DFT results

In2Al2As3Sb (Amm2) by MACE-MPA-0 (machine-learned potential) => bulk modulus 57 GPa
Al5Sb2P2As (C2) by PBE (remark: doubtful) => electron effective mass 0.33 electron masses
Hf4Ni4Si3Ge (P-43m) by PBE => hole mass (harmonic mean over directions) 0.597 m_e, highest zone-centre vibration of the computed cell 325.9 cm⁻¹, energy of mixing from HfNiSi and HfNiGe in the F-43m structure 0.207 meV/atom
NiAl4 (R-3m) by MACE-MPA-0 (machine-learned potential) => volume 14.9 Å³ per atom